Computed values

A (0 1 0)-oriented surface of VNiGe (vanadium nickel germanide) [P2$_{1}$/m, monoclinic] (12.1 Å film) was studied in r2SCAN+rVV10, where its mean density of states in a window of roughly ±0.2 eV centred on E$_{F}$ equals 0.736 states/eV per atom.
Neutral antisite Al on the Mo sublattice (next to 12 Al) in Mo$_{2}$RuAl$_{5}$ intermetallic [P4/mmm, tetragonal] (32-atom cell, from the pure elements) was studied in PET-MAD-S 1.6 (machine-learned potential), where its formation energy equals 1.23 eV.
Within r2SCAN meta-GGA, a (100)-cut slab of LaZn$_{2}$GaAl intermetallic (about 10 Å thick ({100} on the underlying tetragonal axes), with Sn for the outermost Al) is found to have an electron work function of 3.93 eV.
Within DFT (PBEsol), the neutral Hf vacancy in Hf$_{3}$Zr$_{3}$In intermetallic [P6$_{3}$/m, hexagonal] (28-atom cell, from the pure elements) is found to have a formation energy of 2.15 eV.
A (1 1 0)-oriented surface of Ir$_{3}$ZnGa$_{2}$ intermetallic [P4/mmm, tetragonal] (4.3 Å film) was studied in HSE06 hybrid DFT, where its mean density of states in a window of roughly ±0.2 eV centred on E$_{F}$ equals 0.500 states/eV per atom.
RbAlS$_{2}$ (rubidium aluminum sulfide) [C2/c, monoclinic] was studied in TPSS, where its conduction-band effective mass equals 0.35 m_0.
Ga incorporated on the Ge sublattice (next to 3 Ir and 6 Mg) in MgIrGe (magnesium iridium germanide) [P$\bar{6}$2m, hexagonal] (1 in 9) was studied in r2SCAN meta-GGA, where its mean density of states in a window of roughly ±0.4 eV centred on E$_{F}$ equals 0.308 states/eV per atom.
Within HSE06 hybrid DFT, Pb$_{2}$OF$_{2}$ [P4$_{2}$/nmc, tetragonal] is found to have a calculated band-gap energy of 3.97 eV.